Computed values

compound  case  functional  result
gaseous SiOF  name: fluorooxosilicon  ωB97M-V//ωB97X-D3(BJ)  Si 3s share of the extra electron's orbital in the relaxed anion 35 %; O 2p share of the extra electron's orbital in the relaxed anion 34 %; Si 3p share of the extra electron's orbital in the relaxed anion 16 %; F 2p share of the extra electron's orbital in the relaxed anion 6 %; share of the extra electron's orbital in the relaxed anion that lies outside the free atoms' occupied shells 7 %; root-mean-square radius of the extra electron's orbital in the relaxed anion 1.7 Å
gaseous SiFClBrI  name: bromochlorofluoroiodosilane  ωB97M-V//ωB97X-D3(BJ)  Si 3s share of the extra electron's orbital in the relaxed anion 28 %; I 5p share of the extra electron's orbital in the relaxed anion 27 %; Br 4p share of the extra electron's orbital in the relaxed anion 17 %; Si 3p share of the extra electron's orbital in the relaxed anion 16 %; Cl 3p share of the extra electron's orbital in the relaxed anion 5 %; share of the extra electron's orbital in the relaxed anion that lies outside the free atoms' occupied shells 4 %